Relaxed structures from a DFT study of these cases:
- trichloro(cyclopentadienyl)hafnium adsorbed on a full inhibitor layer of butanethiol (bound by BuSH + OH* → C4H9S* + H2O; 3.3 per nm²) on amorphous HfO2 with 6.7 OH per nm²
- the reaction O-H* + HfCpCl3 → O-Hf(C5H5)Cl2* + HCl (HfCpCl3 = trichloro(cyclopentadienyl)hafnium) at a full inhibitor layer of butanethiol (bound by BuSH + OH* → C4H9S* + H2O; 3.3 per nm²) on amorphous HfO2 with 6.7 OH per nm²
- the reaction [C4H9S]* + HfCpCl3 → Cl* + [C4H9S]Hf(C5H5)Cl2 (HfCpCl3 = trichloro(cyclopentadienyl)hafnium) at a full inhibitor layer of butanethiol (bound by BuSH + OH* → C4H9S* + H2O; 3.3 per nm²) on amorphous HfO2 with 6.7 OH per nm²
- the reaction O-H* + HfCpCl3 → O-HfCl3* + CpH (HfCpCl3 = trichloro(cyclopentadienyl)hafnium) at a full inhibitor layer of butanethiol (bound by BuSH + OH* → C4H9S* + H2O; 3.3 per nm²) on amorphous HfO2 with 6.7 OH per nm²
- trichloro(cyclopentadienyl)hafnium adsorbed on a full inhibitor layer of butanethiol (bound by BuSH + OH* → C4H9S* + H2O; 3.3 per nm²), less one molecule per cell, on amorphous HfO2 with 6.7 OH per nm²
- the reaction O-H* + HfCpCl3 → O-Hf(C5H5)Cl2* + HCl (HfCpCl3 = trichloro(cyclopentadienyl)hafnium) at a full inhibitor layer of butanethiol (bound by BuSH + OH* → C4H9S* + H2O; 3.3 per nm²), less one molecule per cell, on amorphous HfO2 with 6.7 OH per nm²
- the reaction [C4H9S]* + HfCpCl3 → Cl* + [C4H9S]Hf(C5H5)Cl2 (HfCpCl3 = trichloro(cyclopentadienyl)hafnium) at a full inhibitor layer of butanethiol (bound by BuSH + OH* → C4H9S* + H2O; 3.3 per nm²), less one molecule per cell, on amorphous HfO2 with 6.7 OH per nm²
- the reaction O-H* + HfCpCl3 → O-HfCl3* + CpH (HfCpCl3 = trichloro(cyclopentadienyl)hafnium) at a full inhibitor layer of butanethiol (bound by BuSH + OH* → C4H9S* + H2O; 3.3 per nm²), less one molecule per cell, on amorphous HfO2 with 6.7 OH per nm²

They can include metastable forms and reference structures, such as a clean host or a free molecule. Learned potentials proposed many of the starting structures, and made any amorphous part.

A slab (C17Cl3H43Hf29O60S3), relaxed in r2SCAN+rVV10 with the first 49 atoms held:
155
Lattice="11.0452 0 0 -0.3012 10.8186 0 0 0 30" pbc="T T F"
H 3.936 6.808 6
O 4.147 7.473 6.655
H 0.503 1.544 7.021
H 2.618 3.776 7.005
O 1.034 0.885 7.479
O 1.971 3.436 7.627
H 6.892 8.544 7.691
O 1.544 9.102 7.87
O 9.528 8.735 8.066
Hf 3.057 7.979 8.209
H 4.377 10.627 8.22
O 2.018 6.307 8.3
O 4.565 9.685 8.312
O 6.901 8.257 8.61
Hf -0.088 9.996 8.559
O 10.165 4.413 8.75
Hf 2.333 1.742 8.914
O 4.261 1.958 8.916
Hf 1.026 4.792 8.981
H 6.879 6.044 8.958
O 9.872 0.572 9.287
O 6.962 5.309 9.578
O 7.571 2.533 9.751
Hf 8.725 8.243 9.782
O 1.72 0.124 9.932
Hf 5.617 9.168 10.042
O 1.548 3.061 10.13
Hf 8.717 4.309 10.109
O 3.958 7.954 10.117
Hf 5.618 2.347 10.356
O 9.403 6.454 10.389
O 10.53 9.066 10.431
O 5.564 0.263 10.567
Hf 8.797 1.012 10.78
O 7.66 9.826 10.836
O 0.983 5.385 10.872
O 5.046 4.194 10.951
O 6.887 7.56 10.973
O 9.74 2.813 11.216
Hf 6.206 5.764 11.69
O 1.466 8.172 11.661
Hf 0.733 10.249 11.7
Hf -0.152 6.857 11.828
Hf 0.517 3.438 11.92
O 7.726 4.499 11.956
O 4.279 2.079 12.061
O 6.846 1.814 12.203
Hf 3.387 7.977 12.179
O 5.192 9.052 12.168
O 9.975 0.191 12.256
O 1.016 1.503 12.367
O 4.172 6.149 12.357
O 10.275 5.031 12.597
O 2.8 10.181 12.594
Hf 5.136 0.318 12.684
Hf 7.37 8.712 12.74
Hf 4.024 3.963 12.799
O 9.39 8.118 12.796
O 2.039 4.155 13.196
O 6.799 6.872 13.409
O 6.662 10.449 13.54
Hf 7.379 3.181 13.593
O 5.775 4.387 13.599
O 0.426 9.902 13.713
O 0.385 6.845 13.902
Hf 10.773 1.07 13.992
O -0.032 3.14 14.233
O 8.836 1.784 14.29
O 3.044 8.07 14.276
O 3.774 2.791 14.541
O 4.412 0.165 14.64
Hf 10.264 5.125 14.577
Hf 10.13 8.606 14.739
Hf 2.226 10.072 14.747
O 8.268 4.743 14.8
O 7.887 8.708 14.921
O 6.45 1.916 15.011
O 1.544 1.171 15.095
Hf 1.918 3.317 15.13
Hf 7.887 0.237 15.163
Hf 7.485 6.655 15.28
H 4.89 7.561 15.276
Hf 1.882 6.804 15.396
O 9.577 10.528 15.354
O 3.318 5.242 15.504
O 9.505 6.829 15.59
O 0.806 5.007 15.828
O 0.911 8.594 15.812
O 5.47 7.102 15.91
Hf 4.647 1.72 15.987
O 5.283 3.656 16.743
H 6.241 3.669 16.657
O 2.872 2.696 16.978
H 8.078 3.737 16.992
Hf 4.486 5.61 17.056
O 2.818 6.964 17.232
S 3.155 10.414 17.216
S 6.793 0.674 17.406
H 2.33 2.073 17.477
H 1.224 0.412 17.623
H 10.315 2.768 17.557
S 7.12 5.844 17.717
H 9.96 5.197 17.845
H 2.818 7.704 17.85
C 8.018 4.268 17.947
H 0.905 8.782 18.119
C 1.686 10.765 18.26
H 3.51 3.712 18.54
C 9.417 4.491 18.483
C 10.186 3.179 18.571
H 7.429 3.654 18.634
H 5.552 9.621 18.563
H 1.102 4.086 18.697
O 3.806 4.607 18.789
H 7.315 9.677 18.753
C 6.4 10.275 18.764
C 1.103 9.516 18.904
H 2.301 0.656 19.032
H 10.165 10.34 18.951
H 9.589 2.438 19.115
C 0.486 3.369 19.247
H 1.035 2.433 19.331
H 9.91 7.883 19.301
H 9.364 4.954 19.475
Cl 4.634 7.148 19.471
H 1.831 9.08 19.598
C -0.204 9.812 19.636
H 5.659 0.861 20.005
C 6.528 0.196 20.081
C 10.171 8.538 20.137
H 7.402 0.839 20.25
H 0.367 3.756 20.261
H 7.151 5.826 20.467
H -0.015 10.496 20.471
H 9.254 8.757 20.688
Hf 4.181 4.995 20.803
H -0.21 7.979 20.8
Cl 3.43 2.661 20.87
H 6.732 3.219 21.045
H 5.162 9.453 21.096
C 6.573 5.433 21.291
C 6.037 10.085 21.274
H 6.897 9.408 21.352
C 6.346 4.071 21.587
Cl 2.252 5.925 21.777
C 5.846 6.209 22.231
H 5.783 7.287 22.239
H 5.283 0.694 22.504
C 6.161 0.047 22.57
C 5.487 4.009 22.717
H 7.03 0.68 22.77
C 5.197 5.326 23.12
H 5.107 3.107 23.166
H 5.727 10.203 23.427
H 4.54 5.611 23.927

A slab (C17Cl3H43Hf29O60S3), relaxed in r2SCAN+rVV10 with the first 49 atoms held:
155
Lattice="11.0452 0 0 -0.3012 10.8186 0 0 0 30" pbc="T T F"
H 3.936 6.808 6
O 4.147 7.473 6.655
H 0.503 1.544 7.021
H 2.618 3.776 7.005
O 1.034 0.885 7.479
O 1.971 3.436 7.627
H 6.892 8.544 7.691
O 1.544 9.102 7.87
O 9.528 8.735 8.066
Hf 3.057 7.979 8.209
H 4.377 10.627 8.22
O 2.018 6.307 8.3
O 4.565 9.685 8.312
O 6.901 8.257 8.61
Hf -0.088 9.996 8.559
O 10.165 4.413 8.75
Hf 2.333 1.742 8.914
O 4.261 1.958 8.916
Hf 1.026 4.792 8.981
H 6.879 6.044 8.958
O 9.872 0.572 9.287
O 6.962 5.309 9.578
O 7.571 2.533 9.751
Hf 8.725 8.243 9.782
O 1.72 0.124 9.932
Hf 5.617 9.168 10.042
O 1.548 3.061 10.13
Hf 8.717 4.309 10.109
O 3.958 7.954 10.117
Hf 5.618 2.347 10.356
O 9.403 6.454 10.389
O 10.53 9.066 10.431
O 5.564 0.263 10.567
Hf 8.797 1.012 10.78
O 7.66 9.826 10.836
O 0.983 5.385 10.872
O 5.046 4.194 10.951
O 6.887 7.56 10.973
O 9.74 2.813 11.216
Hf 6.206 5.764 11.69
O 1.466 8.172 11.661
Hf 0.733 10.249 11.7
Hf -0.152 6.857 11.828
Hf 0.517 3.438 11.92
O 7.726 4.499 11.956
O 4.279 2.079 12.061
O 6.846 1.814 12.203
Hf 3.387 7.977 12.179
O 5.192 9.052 12.168
O 9.971 0.19 12.257
O 1.012 1.502 12.363
O 4.17 6.147 12.359
O 10.277 5.032 12.594
O 2.801 10.184 12.592
Hf 5.134 0.316 12.685
Hf 7.369 8.71 12.743
Hf 4.03 3.96 12.8
O 9.389 8.116 12.794
O 2.046 4.153 13.194
O 6.797 6.872 13.408
O 6.656 10.447 13.548
Hf 7.379 3.18 13.602
O 5.776 4.387 13.605
O 0.422 9.901 13.709
O 0.391 6.849 13.898
Hf 10.764 1.069 13.989
O -0.032 3.142 14.227
O 8.831 1.781 14.3
O 3.041 8.073 14.265
O 4.405 0.172 14.646
O 3.786 2.803 14.565
Hf 10.272 5.132 14.573
Hf 10.131 8.604 14.737
Hf 2.221 10.075 14.738
O 8.28 4.739 14.792
O 7.891 8.706 14.92
O 6.45 1.919 15.036
O 1.539 1.169 15.079
Hf 1.911 3.317 15.12
Hf 7.884 0.227 15.173
Hf 7.493 6.642 15.28
H 4.918 7.576 15.295
Hf 1.899 6.811 15.4
O 9.579 10.528 15.358
O 3.316 5.229 15.543
O 9.511 6.828 15.588
O 0.815 5.015 15.822
O 0.908 8.593 15.811
O 5.494 7.097 15.916
Hf 4.656 1.719 16.003
O 5.263 3.633 16.843
H 6.225 3.623 16.903
O 2.793 2.638 16.974
H 8.15 3.725 17.071
Hf 4.49 5.618 17.082
O 2.929 7.109 17.166
S 3.102 10.404 17.22
S 6.759 0.571 17.413
H 2.286 1.932 17.392
H 10.485 2.961 17.434
H 1.088 0.208 17.53
H 3.018 7.964 17.613
H 9.981 5.398 17.692
S 7.156 5.845 17.717
C 8.139 4.323 17.991
H 3.1 3.726 18.109
H 1.029 8.621 18.181
C 1.576 10.685 18.21
H 6.862 9.169 18.284
C 10.472 3.429 18.43
C 9.57 4.662 18.391
O 3.368 4.585 18.544
H 0.455 3.761 18.621
C 6.349 10.056 18.666
H 7.63 3.76 18.775
H 5.287 9.818 18.753
H 2.103 0.652 18.94
C 1.126 9.418 18.922
H 10.1 9.981 18.897
H 9.078 1.955 19.208
H 9.554 5.139 19.377
H 10.191 7.53 19.388
H 10.764 1.589 19.545
C 10.04 2.402 19.467
Cl 4.638 6.849 19.56
H 1.893 9.109 19.642
C -0.22 9.585 19.62
H 8.004 10.654 19.904
C 6.923 10.507 19.999
Cl 4.128 2.159 20.093
C 10.312 8.268 20.186
H 6.795 0.66 20.266
H 1.076 5.663 20.287
H -0.142 10.331 20.419
H 9.935 2.862 20.453
Hf 3.992 4.555 20.509
H 9.344 8.387 20.674
H 7.003 8.511 20.819
H -0.037 7.858 20.922
H 1.304 3.115 21.116
C 1.693 5.308 21.099
C 6.638 9.502 21.11
H 5.554 9.397 21.227
Cl 6.21 4.51 21.383
C 1.817 3.969 21.531
H 2.739 7.158 21.766
C 2.577 6.097 21.876
H 8.349 10.031 22.336
C 7.264 9.931 22.43
C 2.778 3.93 22.574
H 7.173 0.081 22.75
C 3.239 5.247 22.792
H 3.122 3.042 23.082
H 7.065 9.208 23.223
H 3.999 5.544 23.497

A slab (C12H38Hf28O60S3), relaxed in r2SCAN+rVV10 with the first 49 atoms held:
141
Lattice="11.0452 0 0 -0.3012 10.8186 0 0 0 30" pbc="T T F"
H 3.936 6.808 6
O 4.147 7.473 6.655
H 0.503 1.544 7.021
H 2.618 3.776 7.005
O 1.034 0.885 7.479
O 1.971 3.436 7.627
H 6.892 8.544 7.691
O 1.544 9.102 7.87
O 9.528 8.735 8.066
Hf 3.057 7.979 8.209
H 4.377 10.627 8.22
O 2.018 6.307 8.3
O 4.565 9.685 8.312
O 6.901 8.257 8.61
Hf -0.088 9.996 8.559
O 10.165 4.413 8.75
Hf 2.333 1.742 8.914
O 4.261 1.958 8.916
Hf 1.026 4.792 8.981
H 6.879 6.044 8.958
O 9.872 0.572 9.287
O 6.962 5.309 9.578
O 7.571 2.533 9.751
Hf 8.725 8.243 9.782
O 1.72 0.124 9.932
Hf 5.617 9.168 10.042
O 1.548 3.061 10.13
Hf 8.717 4.309 10.109
O 3.958 7.954 10.117
Hf 5.618 2.347 10.356
O 9.403 6.454 10.389
O 10.53 9.066 10.431
O 5.564 0.263 10.567
Hf 8.797 1.012 10.78
O 7.66 9.826 10.836
O 0.983 5.385 10.872
O 5.046 4.194 10.951
O 6.887 7.56 10.973
O 9.74 2.813 11.216
Hf 6.206 5.764 11.69
O 1.466 8.172 11.661
Hf 0.733 10.249 11.7
Hf -0.152 6.857 11.828
Hf 0.517 3.438 11.92
O 7.726 4.499 11.956
O 4.279 2.079 12.061
O 6.846 1.814 12.203
Hf 3.387 7.977 12.179
O 5.192 9.052 12.168
O 9.971 0.19 12.259
O 1.01 1.501 12.362
O 4.178 6.149 12.359
O 10.275 5.031 12.6
O 2.802 10.188 12.595
Hf 5.129 0.314 12.684
Hf 7.372 8.71 12.739
Hf 4.031 3.963 12.805
O 9.392 8.12 12.796
O 2.045 4.134 13.179
O 6.808 6.868 13.405
O 6.662 10.448 13.533
Hf 7.388 3.18 13.591
O 5.781 4.383 13.614
O 0.428 9.901 13.711
O 0.391 6.846 13.901
Hf 10.778 1.074 13.993
O -0.027 3.148 14.241
O 8.843 1.793 14.293
O 3.042 8.071 14.264
O 3.793 2.774 14.547
Hf 10.268 5.132 14.581
O 4.422 0.14 14.657
Hf 10.132 8.607 14.737
Hf 2.221 10.077 14.749
O 8.272 4.738 14.822
O 7.884 8.704 14.92
O 6.464 1.909 15.025
O 1.556 1.172 15.079
Hf 1.924 3.338 15.125
Hf 7.881 0.242 15.152
H 4.871 7.434 15.229
Hf 7.489 6.651 15.28
O 3.277 5.202 15.417
Hf 1.9 6.806 15.4
O 9.578 10.529 15.35
O 9.511 6.834 15.594
O 0.799 5.022 15.84
O 0.917 8.597 15.81
O 5.466 7.002 15.868
Hf 4.651 1.707 15.988
H 6.367 3.579 16.694
O 5.414 3.555 16.834
O 2.945 2.823 16.933
Hf 4.5 5.449 16.986
H 8.181 3.851 17.217
O 2.979 7.034 17.155
S 3.063 10.484 17.259
S 6.766 0.457 17.422
H 1.144 0.555 17.492
H 10.515 3.167 17.614
H 5.552 9.064 17.641
H 2.519 2.533 17.742
H 9.941 5.6 17.737
H 3.004 7.84 17.686
S 7.09 5.946 17.758
H 0.829 8.893 18.016
C 8.144 4.486 18.11
C 1.836 0.075 18.191
H 7.233 9.132 18.191
C 6.267 9.641 18.231
C 9.564 4.894 18.482
C 10.515 3.7 18.576
H 9.956 10.447 18.596
H 0.485 4.089 18.71
H 9.697 7.98 18.812
C 0.898 9.65 18.799
H 7.659 3.921 18.907
O 3.945 5.188 18.856
H 2.103 0.794 18.973
C 10.541 9.904 19.349
H 9.549 5.43 19.436
H 9.224 2.215 19.515
H 4.439 4.643 19.471
H 1.546 9.248 19.587
C 10.171 2.728 19.696
H 4.723 7.913 19.685
C 9.831 8.603 19.701
C 5.785 9.786 19.663
H 4.883 10.409 19.672
H 10.938 1.959 19.796
H 8.843 8.784 20.13
H 10.589 10.553 20.229
H 6.369 7.799 20.256
C 5.476 8.432 20.291
H 6.542 10.316 20.254
H 10.408 8.021 20.424
H 10.097 3.25 20.654
C 4.978 8.558 21.725
H 4.079 9.178 21.773
H 4.731 7.583 22.147
H 5.73 9.021 22.367

A slab (C12H38Hf28O60S3), relaxed in r2SCAN+rVV10 with the first 49 atoms held:
141
Lattice="11.0452 0 0 -0.3012 10.8186 0 0 0 30" pbc="T T F"
H 3.936 6.808 6
O 4.147 7.473 6.655
H 0.503 1.544 7.021
H 2.618 3.776 7.005
O 1.034 0.885 7.479
O 1.971 3.436 7.627
H 6.892 8.544 7.691
O 1.544 9.102 7.87
O 9.528 8.735 8.066
Hf 3.057 7.979 8.209
H 4.377 10.627 8.22
O 2.018 6.307 8.3
O 4.565 9.685 8.312
O 6.901 8.257 8.61
Hf -0.088 9.996 8.559
O 10.165 4.413 8.75
Hf 2.333 1.742 8.914
O 4.261 1.958 8.916
Hf 1.026 4.792 8.981
H 6.879 6.044 8.958
O 9.872 0.572 9.287
O 6.962 5.309 9.578
O 7.571 2.533 9.751
Hf 8.725 8.243 9.782
O 1.72 0.124 9.932
Hf 5.617 9.168 10.042
O 1.548 3.061 10.13
Hf 8.717 4.309 10.109
O 3.958 7.954 10.117
Hf 5.618 2.347 10.356
O 9.403 6.454 10.389
O 10.53 9.066 10.431
O 5.564 0.263 10.567
Hf 8.797 1.012 10.78
O 7.66 9.826 10.836
O 0.983 5.385 10.872
O 5.046 4.194 10.951
O 6.887 7.56 10.973
O 9.74 2.813 11.216
Hf 6.206 5.764 11.69
O 1.466 8.172 11.661
Hf 0.733 10.249 11.7
Hf -0.152 6.857 11.828
Hf 0.517 3.438 11.92
O 7.726 4.499 11.956
O 4.279 2.079 12.061
O 6.846 1.814 12.203
Hf 3.387 7.977 12.179
O 5.192 9.052 12.168
O 9.97 0.19 12.259
O 1.007 1.5 12.361
O 4.181 6.153 12.36
O 10.278 5.032 12.612
O 2.802 10.186 12.589
Hf 5.136 0.318 12.681
Hf 7.379 8.715 12.735
Hf 4.025 3.963 12.802
O 9.398 8.12 12.795
O 2.039 4.126 13.182
O 6.831 6.866 13.395
O 6.663 10.448 13.538
Hf 7.384 3.184 13.595
O 5.778 4.392 13.61
O 0.426 9.895 13.711
O 0.396 6.846 13.91
Hf 10.779 1.071 13.995
O 8.841 1.793 14.281
O -0.027 3.141 14.264
O 3.031 8.068 14.264
O 3.796 2.775 14.532
O 4.421 0.166 14.638
Hf 10.275 5.124 14.595
Hf 10.131 8.608 14.742
Hf 2.229 10.093 14.735
O 8.272 4.732 14.843
O 7.891 8.701 14.917
O 6.462 1.924 15.03
O 1.577 1.165 15.064
Hf 1.935 3.318 15.141
H 4.868 7.478 15.124
Hf 7.882 0.253 15.154
Hf 7.49 6.656 15.272
O 9.574 10.532 15.348
O 3.288 5.215 15.398
Hf 1.884 6.831 15.418
O 9.509 6.829 15.595
O 5.45 7.057 15.782
O 0.904 8.597 15.834
O 0.818 5.024 15.856
Hf 4.638 1.716 15.993
H 6.351 3.599 16.688
O 5.396 3.603 16.815
O 2.89 2.694 16.942
Hf 4.499 5.509 16.915
O 3.027 7.117 17.171
S 3.126 10.393 17.199
S 6.757 0.524 17.411
H 3.195 8.054 17.393
H 8.448 4.228 17.615
H 3.034 3.31 17.692
H 6.245 8.958 17.68
H 0.838 10.057 17.74
S 6.973 6.127 17.786
H 1.636 0.919 18.02
H 10.586 5.547 17.963
C 1.612 10.694 18.175
H 9.673 6.989 18.345
C 6.353 9.787 18.379
O 3.566 4.814 18.537
C 7.985 4.751 18.459
H 8.456 9.456 18.673
C 10.131 6.1 18.791
H 7.292 4.063 18.946
H 5.424 9.855 18.946
H 2.887 5.327 18.982
H 0.937 7.12 19.279
C 7.556 9.587 19.286
C 9.049 5.241 19.432
C 1.807 10.37 19.646
H 2.219 9.359 19.747
H 8.392 0.795 19.769
C 0.17 6.52 19.775
H 7.401 8.637 19.813
H 9.51 4.353 19.884
H -0.226 9.768 19.961
H 2.848 0.232 20.083
H 0.655 5.647 20.224
H 8.566 5.79 20.249
H 0.371 0.641 20.305
C 7.783 10.707 20.299
C 0.495 10.456 20.417
H 6.048 0.608 20.562
H 10.802 7.118 20.592
H 8.623 10.426 20.94
C 6.863 0.192 21.158
H 6.189 10.109 21.651
H 7.102 0.921 21.934
C 0.663 10.125 21.893
H 1.066 9.117 22.022
H 1.656 0.001 22.374
H 10.759 10.176 22.43

A slab (C17Cl3H43Hf29O60S3), relaxed in r2SCAN+rVV10 with the first 49 atoms held:
155
Lattice="11.0452 0 0 -0.3012 10.8186 0 0 0 30" pbc="T T F"
H 3.936 6.808 6
O 4.147 7.473 6.655
H 0.503 1.544 7.021
H 2.618 3.776 7.005
O 1.034 0.885 7.479
O 1.971 3.436 7.627
H 6.892 8.544 7.691
O 1.544 9.102 7.87
O 9.528 8.735 8.066
Hf 3.057 7.979 8.209
H 4.377 10.627 8.22
O 2.018 6.307 8.3
O 4.565 9.685 8.312
O 6.901 8.257 8.61
Hf -0.088 9.996 8.559
O 10.165 4.413 8.75
Hf 2.333 1.742 8.914
O 4.261 1.958 8.916
Hf 1.026 4.792 8.981
H 6.879 6.044 8.958
O 9.872 0.572 9.287
O 6.962 5.309 9.578
O 7.571 2.533 9.751
Hf 8.725 8.243 9.782
O 1.72 0.124 9.932
Hf 5.617 9.168 10.042
O 1.548 3.061 10.13
Hf 8.717 4.309 10.109
O 3.958 7.954 10.117
Hf 5.618 2.347 10.356
O 9.403 6.454 10.389
O 10.53 9.066 10.431
O 5.564 0.263 10.567
Hf 8.797 1.012 10.78
O 7.66 9.826 10.836
O 0.983 5.385 10.872
O 5.046 4.194 10.951
O 6.887 7.56 10.973
O 9.74 2.813 11.216
Hf 6.206 5.764 11.69
O 1.466 8.172 11.661
Hf 0.733 10.249 11.7
Hf -0.152 6.857 11.828
Hf 0.517 3.438 11.92
O 7.726 4.499 11.956
O 4.279 2.079 12.061
O 6.846 1.814 12.203
Hf 3.387 7.977 12.179
O 5.192 9.052 12.168
O 9.979 0.191 12.254
O 1.015 1.502 12.362
O 4.181 6.153 12.362
O 10.275 5.034 12.607
O 2.807 10.187 12.595
Hf 5.133 0.317 12.684
Hf 7.376 8.71 12.736
Hf 4.031 3.961 12.8
O 9.395 8.123 12.795
O 2.045 4.136 13.179
O 6.821 6.866 13.399
O 6.665 10.447 13.529
Hf 7.391 3.18 13.589
O 5.784 4.387 13.602
O 0.432 9.9 13.714
O 0.386 6.85 13.911
Hf 10.784 1.074 13.994
O -0.025 3.148 14.24
O 8.848 1.789 14.279
O 3.023 8.068 14.267
O 3.802 2.793 14.545
O 4.419 0.176 14.649
Hf 10.261 5.129 14.592
Hf 10.131 8.605 14.742
Hf 2.229 10.096 14.744
O 8.261 4.729 14.852
O 7.879 8.701 14.92
O 6.472 1.91 15.01
Hf 7.89 0.238 15.145
O 1.565 1.18 15.081
Hf 1.929 3.342 15.123
H 4.831 7.344 15.117
Hf 7.477 6.648 15.278
O 9.579 10.527 15.345
O 3.251 5.219 15.431
Hf 1.876 6.826 15.423
O 9.498 6.83 15.592
O 5.422 6.957 15.788
O 0.9 8.605 15.838
O 0.789 5.019 15.853
Hf 4.675 1.734 15.993
H 6.421 3.655 16.631
O 5.467 3.632 16.761
O 2.997 2.846 16.917
Hf 4.469 5.46 16.979
O 2.996 7.098 17.174
S 3.096 10.445 17.225
S 6.769 0.528 17.392
H 3.116 8.016 17.471
H 8.475 4.292 17.724
H 2.56 2.637 17.752
S 6.962 6.17 17.794
H 6.165 8.989 17.768
H 0.848 9.958 17.788
H 1.43 0.872 17.869
H 10.639 5.697 18.077
H 9.574 7.079 18.239
C 1.541 10.719 18.152
C 6.329 9.843 18.428
C 7.994 4.846 18.536
H 8.448 9.634 18.68
C 10.081 6.293 18.807
O 3.943 5.116 18.878
H 7.311 4.165 19.049
H 5.419 9.987 19.013
H 0.754 7.517 19.275
C 7.552 9.637 19.311
H 4.61 7.481 19.426
C 9.043 5.41 19.485
Cl 1.354 3.414 19.569
H 7.485 8.63 19.744
C 1.728 10.604 19.654
C 0.001 6.922 19.798
Cl 5.009 2.335 19.9
H 2.226 9.652 19.874
H 2.696 0.571 20.02
H 7.942 0.856 19.996
H 9.544 4.567 19.975
H -0.269 9.893 19.986
H 0.216 0.808 20.181
H 8.548 5.98 20.281
Hf 3.493 4.056 20.388
H 0.518 6.153 20.377
C 0.395 10.665 20.39
C 7.696 10.669 20.427
C 4.584 7.412 20.514
H 10.523 7.577 20.502
H 6.506 6.248 20.862
H 2.361 7.706 20.905
H 4.928 8.395 20.883
H 8.693 10.578 20.865
C 5.464 6.375 21.117
C 3.256 7.147 21.127
H 5.636 10.638 21.152
C 6.655 10.52 21.529
C 0.557 10.487 21.893
H 6.736 9.54 22.01
C 4.772 5.693 22.066
C 3.38 6.182 22.072
H 0.999 9.515 22.129
H 1.509 0.442 22.306
H 7.088 0.459 22.303
H 10.643 10.547 22.412
Cl 2.969 3.133 22.61
H 5.166 4.957 22.751
H 2.62 5.853 22.765

A slab (C12Cl3H37Hf29O60S3), relaxed in r2SCAN+rVV10 with the first 49 atoms held:
144
Lattice="11.0452 0 0 -0.3012 10.8186 0 0 0 30" pbc="T T F"
H 3.936 6.808 6
O 4.147 7.473 6.655
H 0.503 1.544 7.021
H 2.618 3.776 7.005
O 1.034 0.885 7.479
O 1.971 3.436 7.627
H 6.892 8.544 7.691
O 1.544 9.102 7.87
O 9.528 8.735 8.066
Hf 3.057 7.979 8.209
H 4.377 10.627 8.22
O 2.018 6.307 8.3
O 4.565 9.685 8.312
O 6.901 8.257 8.61
Hf -0.088 9.996 8.559
O 10.165 4.413 8.75
Hf 2.333 1.742 8.914
O 4.261 1.958 8.916
Hf 1.026 4.792 8.981
H 6.879 6.044 8.958
O 9.872 0.572 9.287
O 6.962 5.309 9.578
O 7.571 2.533 9.751
Hf 8.725 8.243 9.782
O 1.72 0.124 9.932
Hf 5.617 9.168 10.042
O 1.548 3.061 10.13
Hf 8.717 4.309 10.109
O 3.958 7.954 10.117
Hf 5.618 2.347 10.356
O 9.403 6.454 10.389
O 10.53 9.066 10.431
O 5.564 0.263 10.567
Hf 8.797 1.012 10.78
O 7.66 9.826 10.836
O 0.983 5.385 10.872
O 5.046 4.194 10.951
O 6.887 7.56 10.973
O 9.74 2.813 11.216
Hf 6.206 5.764 11.69
O 1.466 8.172 11.661
Hf 0.733 10.249 11.7
Hf -0.152 6.857 11.828
Hf 0.517 3.438 11.92
O 7.726 4.499 11.956
O 4.279 2.079 12.061
O 6.846 1.814 12.203
Hf 3.387 7.977 12.179
O 5.192 9.052 12.168
O 9.984 0.2 12.254
O 1.022 1.507 12.374
O 4.18 6.148 12.367
O 10.281 5.032 12.612
O 2.801 10.181 12.592
Hf 5.158 0.321 12.681
Hf 7.378 8.707 12.737
Hf 4.037 3.953 12.81
O 9.395 8.127 12.787
O 2.048 4.129 13.194
O 6.834 6.86 13.396
O 6.673 10.447 13.529
Hf 7.394 3.189 13.594
O 5.782 4.388 13.606
O 0.426 9.902 13.711
O 0.375 6.864 13.909
Hf 10.789 1.076 14.003
O -0.017 3.152 14.25
O 8.852 1.791 14.275
O 3.012 8.056 14.257
O 4.42 0.159 14.632
O 3.794 2.794 14.588
Hf 10.256 5.138 14.596
Hf 10.122 8.602 14.738
Hf 2.226 10.081 14.726
O 8.262 4.736 14.837
O 7.887 8.706 14.913
O 6.452 1.896 14.96
Hf 7.913 0.238 15.146
O 1.568 1.17 15.109
Hf 1.915 3.361 15.127
H 4.85 7.449 15.086
Hf 7.467 6.643 15.286
O 9.588 10.529 15.341
Hf 1.861 6.847 15.435
O 3.245 5.172 15.467
O 9.49 6.833 15.595
O 5.427 7.03 15.748
O 0.801 5.052 15.836
O 0.895 8.612 15.837
Hf 4.725 1.692 15.979
O 5.306 3.62 16.822
H 2.263 1.727 17.015
O 2.846 2.511 17.039
Hf 4.449 5.554 16.967
O 3.042 7.18 17.124
S 3.291 10.28 17.123
H 6.201 3.557 17.175
H 3.29 8.117 17.272
S 6.886 0.733 17.391
H 8.155 8.995 17.733
H 8.401 4.246 17.771
S 6.903 6.145 17.799
H 9.664 0.294 18.131
H 10.52 5.659 18.079
H 1.182 9.725 18.082
H 9.499 7.068 18.28
Cl 0.309 2.881 18.366
H 5.843 9.513 18.402
O 3.408 4.92 18.545
C 2.054 10.257 18.472
C 7.919 4.816 18.571
C 6.643 10.216 18.639
H 2.036 0.462 18.691
C 7.999 9.526 18.68
C 9.998 6.264 18.829
H 10.085 9.788 19.011
C 9.196 10.427 18.968
Hf 2.599 3.339 19.127
H 7.228 4.157 19.102
H 0.706 7.456 19.276
H 7.935 8.745 19.447
C 8.956 5.398 19.521
H 2.711 8.52 19.55
H 6.403 10.692 19.591
Cl 4.406 1.918 19.723
C 2.605 9.596 19.726
C -0.042 6.859 19.803
H 3.605 9.985 19.936
H 9.454 4.558 20.019
H 8.567 1.143 20.195
C 9.367 0.402 20.261
H 8.444 5.973 20.3
H 0.484 6.08 20.358
H 10.288 0.944 20.479
H 10.506 7.506 20.532
H 0.671 9.596 20.674
C 1.706 9.841 20.933
H 8.848 10.566 21.109
H 2.02 0.092 21.172
Cl 1.897 3.823 21.327
H 2.09 7.957 21.932
C 2.14 9.028 22.144
H 3.169 9.263 22.424
H 1.505 9.228 23.009
